Computed values

Task: estimate the HSE06 with PBE spin-orbit shift and PBE potential alignment result for GaIn3P4 on GaAs at −0.9% strain, cation first (remark: positive if it keeps its carrier in the second material).
Answer: valence band offset 0.340 eV and conduction band edge discontinuity at the interface 0.0172 eV

Q: What does DFT (r2SCAN) give for TmNiIn (No. 189) (remark: 4f moments left out)?
A: The magnetic moment is 0.0 Bohr magnetons per atom.

Task: estimate the DFT (r2SCAN) result for NaBaH$_{3}$ (No. 74).
Answer: density ρ 3.41 g/cm^3 and atomisation energy per atom 2.50 eV/atom

Task: estimate the r2SCAN+rVV10 result for a Ti$_{3}$SnB(110) slab (No. 221).
Answer: workfunction 2.8 eV

Task: estimate the r2SCAN+rVV10 result for LaZn$_{3}$P$_{3}$ (No. 62).
Answer: volume 19 A^3/atom

Task: estimate the G₀W₀@r2SCAN result for PbBiReO$_{7}$ (No. 148).
Answer: theoretical QP gap at the G0W0 level 2.92 eV

Task: estimate the hybrid DFT (HSE06) result for SnB$_{2}$O$_{5}$ (No. 5).
Answer: theoretical E$_{g}$^dir 5.70 eV

Q: What does HSE06 with spin-orbit coupling give for cubic Pb$_{2}$MgWO$_{6}$?
A: The difference between the direct and fundamental band gaps (HSE06+SOC) is 0.00 eV and the HSE06 band gap reduction due to spin-orbit coupling is 0.10 eV.

Q: What does DFT (r2SCAN) give for Ba2PtAg (Amm2)?
A: The formation energy from the elements is -0.6 eV/atom.

Q: What does r2SCAN+rVV10 give for a TlScSe$_{2}$(0001) slab (No. 194)?
A: The E$_{vac}$ − E$_{VBM}$ is 4.0 eV.

Task: estimate the DFT (r2SCAN) result for K$_{2}$LuYO$_{4}$ (No. 10).
Answer: density ρ 5.40 g/cm^3 and atomisation energy per atom 5.70 eV/atom

Q: What does an estimate of Eu²⁺'s light (r2SCAN+U ΔSCF and a learned potential's force constants, scaled to measurement) give for K$_{2}$GeF$_{6}$ (No. 186)?
A: The estimated energy of the Eu(II) 5d → 4f emission transition is 3.47 eV.

Task: estimate the hybrid DFT (HSE06) result for ⅓ Br + ⅓ Cl + ⅓ NC on Si(111).
Answer: ionization potential 7.00 eV and χ 5.88 eV

Task: estimate the DFT (r2SCAN) result for CeNiGa$_{2}$ (No. 63).
Answer: formation energy from the elements -0.6 eV/atom

Q: What does vdW-DF-cx give for ZrSe$_{3}$ (No. 11)?
A: The density ρ is 5.85 g/cm^3, the energy relative to competing phases is -60 meV atom⁻¹ and the DOS at E$_{F}$ is 0.09 per eV per atom.

Q: What does DFT (r2SCAN) give for L12 La$_{3}$In?
A: The formation energy from the elements is -0.4 eV/atom.